DFT results

Formula & Symmetry & Method & Remark & net spin moment [μ_B/atom] \\
\hline
Ca2Mg(CO3)3 & Pnma & r2SCAN meta-GGA & - & 0.00 \\
zinc manganese oxide Zn4MnO5 & I-4, tetragonal & r2SCAN+U & the magnetic order is undecided & 0.50 \\
Si2CN4 & P63/m, hexagonal & r2SCAN+rVV10 & - & 0.00 \\
mercury gold telluride HgAuTe5 & R3m, rhombohedral & r2SCAN+rVV10 & - & 0.00 \\
barium titanium oxide BaTi6O13 & P-1, triclinic & r2SCAN meta-GGA & - & 0.00 \\
tantalum chromium silicide Ta4CrSi3 & I4/mcm, tetragonal & r2SCAN meta-GGA & - & 0.00 \\
lanthanum copper antimonide La3Cu3Sb4 & I-43d, cubic & r2SCAN meta-GGA & - & 0.00 \\
indium gallium nitride InGa2N3 & Imm2, orthorhombic & r2SCANh & - & 0.00 \\